Laves phase KBi$_2$, neutral missing Bi atom (VBi), 24-atom simulation cell | SCAN (remark: doubtful: the k-mesh, or the interpolation on it, may be too coarse) | mean density of states in a window of roughly ±0.4 eV centred on E$_F$: 0.274 states/eV per atom
ZrNbCN [R3m, no. 160], B-for-C substitution (BC), 25% B-doped | LAK | mean density of states in a window of roughly ±0.4 eV centred on E$_F$: 0.304 states/eV per atom
NbWS2Se2 [P3m1], Sb substituting for Se (next to 3 Nb), 12.5% Sb | LDA | mean density of states in a window of roughly ±0.4 eV centred on E$_F$: 0.350 states/eV per atom
ThRh2Si2 [I4/mmm], Ga substituting for Si, 1 in 10 | r2SCAN | mean density of states in a window of roughly ±0.4 eV centred on E$_F$: 0.508 states/eV per atom
TaWMo$_2$S$_8$ [Pmm2, no. 25] | PBE | mean density of states in a window of roughly ±0.4 eV centred on E$_F$: 0.227 states/eV per atom
PtPb$_4$ [Ccce, no. 68] | PBE (remark: doubtful) | mean density of states in a window of roughly ±0.4 eV centred on E$_F$: 0.495 states/eV per atom
Si$_2$CGe [P$\bar{4}$m2, no. 115], neutral Si-on-C antisite (SiC), 32-atom simulation cell | PBE | mean density of states in a window of roughly ±0.4 eV centred on E$_F$: 0.152 states/eV per atom
Ti$_5$Ge$_3$ [P6$_3$/mcm, no. 193], neutral H interstitial (H$_\text{i}$), 32-atom simulation cell | PBEsol | mean density of states in a window of roughly ±0.4 eV centred on E$_F$: 0.766 states/eV per atom
MoNiSi [F$\bar{4}$3m, no. 216], Ga-for-Si substitution (GaSi), 12.5% Ga-doped | PBEsol | mean density of states in a window of roughly ±0.4 eV centred on E$_F$: 1.100 states/eV per atom | spin polarization P close to the Fermi level: 16.74 % | total spin magnetic moment of the cell: 10.43 μ_B | maximum spin magnetic moment on a single atom: 0.925 μ_B
Ti2PtNiSi2 [P21/m] | PBEsol | mean density of states in a window of roughly ±0.4 eV centred on E$_F$: 0.515 states/eV per atom
SnGe$_2$ [P3m1, no. 156] | LDA | mean density of states in a window of roughly ±0.4 eV centred on E$_F$: 0.081 states/eV per atom
NbWMoSi$_6$ [Imm2, no. 44] | LAK | mean density of states in a window of roughly ±0.4 eV centred on E$_F$: 0.218 states/eV per atom
MnCo$_6$Pt [P4/mmm, no. 123], Zn-for-Co substitution (ZnCo) (next to 8 Co and 4 Mn), 16.7% Zn-doped | r2SCAN | mean density of states in a window of roughly ±0.4 eV centred on E$_F$: 0.699 states/eV per atom | spin polarization P close to the Fermi level: -71.20 % | total spin magnetic moment of the cell: 13.17 μ_B | maximum spin magnetic moment on a single atom: 3.489 μ_B
B1 SiC, N-for-C substitution (NC), 1-in-27 replacement | PBEsol (remark: doubtful) | mean density of states in a window of roughly ±0.4 eV centred on E$_F$: 0.087 states/eV per atom
Cu$_2$Sb [P4/nmm, no. 129] | WC | mean density of states in a window of roughly ±0.4 eV centred on E$_F$: 0.282 states/eV per atom
Sc$_4$Ir$_7$Si$_6$ [Im$\bar{3}$m, no. 229] | PBE | mean density of states in a window of roughly ±0.4 eV centred on E$_F$: 0.424 states/eV per atom
ordered Si$_{0.5}$Ge$_{0.25}$Sn$_{0.25}$ [P3m1, no. 156], Bi-for-Sn substitution (BiSn), 11.1% Bi-doped | LDA | mean density of states in a window of roughly ±0.4 eV centred on E$_F$: 0.136 states/eV per atom
HfNb2Mo3N6 [P-6m2], C substituting for N (site 1 of 3), 16.7% C | PBE+SOC | mean density of states in a window of roughly ±0.4 eV centred on E$_F$: 0.416 states/eV per atom
FePtNi [Cm, no. 8], neutral C interstitial (C$_\text{i}$), 36-atom simulation cell | r2SCAN | mean density of states in a window of roughly ±0.4 eV centred on E$_F$: 0.737 states/eV per atom | spin polarization P close to the Fermi level: -56.68 % | total spin magnetic moment of the cell: 48.95 μ_B | maximum spin magnetic moment on a single atom: 3.263 μ_B
In6PSb5 [P-3m1] | r2SCAN | mean density of states in a window of roughly ±0.4 eV centred on E$_F$: 0.517 states/eV per atom
HfMoN2 [P-6m2] | r2SCAN | mean density of states in a window of roughly ±0.4 eV centred on E$_F$: 0.259 states/eV per atom
ReMoO$_6$ [P4mm, no. 99], Ta-for-Mo substitution (TaMo), 1-in-4 replacement | PBEsol | mean density of states in a window of roughly ±0.4 eV centred on E$_F$: 0.153 states/eV per atom
ordered W$_{0.75}$Mo$_{0.25}$N [Cm, no. 8] | PBE | mean density of states in a window of roughly ±0.4 eV centred on E$_F$: 0.537 states/eV per atom
Zr$_3$Cu$_4$Si$_2$ [P31m, no. 157], Al-for-Si substitution (AlSi), 1-in-6 replacement | PBE | mean density of states in a window of roughly ±0.4 eV centred on E$_F$: 0.432 states/eV per atom
Ti$_3$Mo$_3$Al$_2$C$_4$ [P3m1, no. 156] | PBE | mean density of states in a window of roughly ±0.4 eV centred on E$_F$: 0.441 states/eV per atom
Ir$_2$PdNiSi$_4$ [Pm, no. 6] | PBEsol | mean density of states in a window of roughly ±0.4 eV centred on E$_F$: 0.262 states/eV per atom
ordered TiSi$_{0.5}$Ge$_{0.5}$ [Pmmm, no. 47] | PBE | mean density of states in a window of roughly ±0.4 eV centred on E$_F$: 0.661 states/eV per atom
Sn4S5Te3 [R3m] | r2SCAN | mean density of states in a window of roughly ±0.4 eV centred on E$_F$: 0.178 states/eV per atom
TiNbCN [I$\bar{4}$m2, no. 119], neutral missing N atom (VN) (next to 2 Nb and 4 Ti), 32-atom simulation cell | PBEsol | mean density of states in a window of roughly ±0.4 eV centred on E$_F$: 0.357 states/eV per atom
HfTaNbC3 [P3m1] | PBE | mean density of states in a window of roughly ±0.4 eV centred on E$_F$: 0.292 states/eV per atom
La$_6$In$_2$CO [P4/mmm, no. 123], Ba-for-La substitution (BaLa) (next to 2 C), 16.7% Ba-doped | PBEsol | mean density of states in a window of roughly ±0.4 eV centred on E$_F$: 0.690 states/eV per atom
ReFeAs [P$\bar{6}$2m, no. 189], Ni-for-Fe substitution (NiFe), 16.7% Ni-doped | LDA | mean density of states in a window of roughly ±0.4 eV centred on E$_F$: 0.816 states/eV per atom | spin polarization P close to the Fermi level: 1.00 % | total spin magnetic moment of the cell: 1.376 μ_B | maximum spin magnetic moment on a single atom: 0.661 μ_B